First-principles data

formula & symmetry & case & theory & remark & result \\
\hline
C₁₁H₄F₃NS & #2 & - & r2SCAN+rVV10 & - & calculated E_g^dir 3.59 eV \\
Sr₄BiTe₃ & #221 & - & r2SCAN+rVV10 & - & ħω_p 2.06 eV; r.m.s. Fermi speed 3.29 ×10⁵ m/s; ρλ 40.1 ×10⁻¹⁶ Ω m²; transport spin polarization P_t -8 % \\
caesium iodate & #160 & - & DFT-r2SCAN & - & ⟨V_Bader⟩(Cs) 34.3 Å³; ⟨V_Bader⟩(I) 17.1 Å³; ⟨V_Bader⟩(O) 17.3 Å³ \\
TlU(AsO₄)₂ & #164 & - & r2SCAN+U & - & splitting between the top valence band and the next same-spin band 0.23 eV; ΔE to VB top of opposite spin 0.23 eV \\
MgZrAgSn & #47 & - & DFT-r2SCAN & - & partial DOS of Zr 4d states at E_F per eV and Zr atom 1.06; partial DOS of Ag 4d states at E_F per eV and Ag atom 0.042; partial DOS of Sn 5s states at E_F per eV and Sn atom 0.003; partial DOS of Sn 5p states at E_F per eV and Sn atom 0.13 \\
Y2Ni3Ga6 & P-62m & - & DFT-r2SCAN & - & interband imaginary permittivity ε″ at 3 eV 13; interband imaginary permittivity ε″ at 5 eV 9.8 \\
Pd₄CuGa & #65 & - & DFT-r2SCAN & - & ΔE_f -0.4 eV per atom \\
silver zinc iodide & #31 & - & r2SCAN+rVV10 & - & Pugh's ratio B/G 3.02; P-wave velocity V_P 2.24 km s⁻¹; transverse sound velocity 1.07 km s⁻¹; average sound velocity 1.21 km s⁻¹; Debye temperature 110 K; minimum lattice thermal conductivity κ_min 0.23 W/mK \\
Cu₂CrSiS₄ & #121 & - & DFT-r2SCAN & - & ⟨V_Bader⟩(Cu) 13.6 Å³; ⟨V_Bader⟩(Cr) 13.9 Å³; ⟨V_Bader⟩(Si) 5.8 Å³; ⟨V_Bader⟩(S) 24.7 Å³ \\
Ca₂BN & #12 & - & r2SCAN+rVV10 & - & V_zz(B) -2.48 ×10²¹ V/m²; quadrupole asymmetry parameter for boron 0.16; magnitude of the B quadrupole coupling constant 2.43 MHz; highest nuclear quadrupole resonance frequency of boron 1.22 MHz; V_zz(N) -1.95 ×10²¹ V/m²; quadrupole asymmetry parameter for nitrogen 0.36 \\
Rb₂NpI₂Br₄ & #12 & - & r2SCAN+rVV10 & - & electron m* (∥ b) 7.9 mₑ; effective mass of electrons at an angle of 24° to the normal of the ab plane 41 mₑ \\
RbPdUS₃ & #63 & - & r2SCAN+rVV10 & - & electron effective mass 6.90 mₑ \\
C₁₉H₁₆N₄O & #9 & - & r2SCAN+rVV10 & - & mean atomic volume 10 Å³ per atom \\
C12H9ClMnN8 & P-1 & - & r2SCAN+rVV10 shifted to the HSE06 gap & - & calculated E_onset − E_g 0.23 eV; direct optical absorption onset E_onset at 10 μm⁻¹ 3.58 eV; absorption coefficient at 589 nm from direct transitions 2.4 per μm; η_max of an ideal 0.5 μm thick solar cell (direct transitions only) 12.2 % \\
YZn₂Sn₂ & #63 & - & DFT-r2SCAN & metallic, and in good metals electrons carry most of the heat & Pugh's ratio B/G 1.81; P-wave velocity V_P 4.12 km s⁻¹; transverse sound velocity 2.33 km s⁻¹; average sound velocity 2.59 km s⁻¹; Debye temperature 278 K; minimum lattice thermal conductivity κ_min 0.64 W/mK \\
Ba₅Se₄Br & #71 & - & r2SCAN+rVV10 & - & partial DOS of Ba 5d states at E_F per eV and Ba atom 0.47; partial DOS of Se 4p states at E_F per eV and Se atom 0.027; partial DOS of Br 4p states at E_F per eV and Br atom 0.015 \\
C₉H₁₄O₃ & #2 & - & r2SCAN+rVV10 & - & effective mass of holes at an angle of 5° to [11̄0] 9.6 mₑ; effective mass of holes at an angle of 4° to [110] 26 mₑ \\
CoSi64 & R-3m & - & DFT-r2SCAN & - & n-type DOS effective mass 1.2 mₑ; conduction-band effective DOS at 300 K 3.2e+19 cm⁻³; energy separation to the next conduction band of the same spin 0.00 eV; absolute energy difference between the majority- and minority-spin conduction band edges 0.01 eV; effective mass (holes) 0.56 mₑ; m*_DOS,h 1.7 mₑ \\
samarium orthotantalate & #13 & - & DFT-r2SCAN & - & electron effective mass 1.60 mₑ \\
Ba₄SrSn₅O₁₅ & #123 & - & r2SCAN shifted to the HSE06 gap & - & direct optical absorption onset E_onset at 1 μm⁻¹ 3.16 eV; calculated E_onset − E_g 0.60 eV; direct optical absorption onset E_onset at 10 μm⁻¹ 5.47 eV; absorption coefficient at 589 nm from direct transitions 0.00 per μm; η_max of an ideal 0.5 μm thick solar cell (direct transitions only) 2.3 % \\
Pt₅Sn & #155 & - & DFT-r2SCAN & - & R at λ = 450 nm 54 %; R at λ = 550 nm 60 %; R at λ = 633 nm 64 %; R at λ = 650 nm 65 % \\
Ni₃AsSe & #26 & - & DFT-r2SCAN & - & ⟨V_Bader⟩(Ni) 11.6 Å³; ⟨V_Bader⟩(As) 17.2 Å³; ⟨V_Bader⟩(Se) 21.7 Å³ \\
SrHgCl₆ & #2 & - & r2SCAN+rVV10 & - & mean atomic volume 28 Å³ per atom \\
Ag₂GaSnS₄ & #82 & Sn-119 Mossbauer data & DFT-r2SCAN & - & Sn IS vs. CaSnO₃ or SnO₂ 2.92 mm/s; quadrupole splitting ΔE_Q of Sn 0.20 mm/s; V_zz(Sn) -2.36 ×10²¹ V/m²; quadrupole asymmetry parameter for tin 0.00 \\